First-principles data

harmonic transition-state theory on RPBE//rev-vdW-DF2 run on H-transfer step from adsorbed CH3C to the Ru(0001) surface, CH3C* → CH2C* + H* finished: log10(kf/s⁻¹) at 200 °C = 6.5, log10(kf/s⁻¹) at 300 °C = 7.5, log10(kf/s⁻¹) at 400 °C = 8.2, log10 of the reverse rate constant in s⁻¹ at 300 °C, per site at unit coverages = 8.2
HSE06 ΔSCF on r2SCAN+rVV10 geometries run on Si(100)-(2×1), with one OH and one H on each dimer, and every OH on the same side of the row, B atom (bonded to 3 H, and to O of the surface) of intact adsorbed BH3, coverage 0.85 per nm² (remark: its lab check passed, but had no case like this) finished: EB(B 1s) (adsorbate-free surface E_vac = 0, calibrated to one experimental line) = 193.32 eV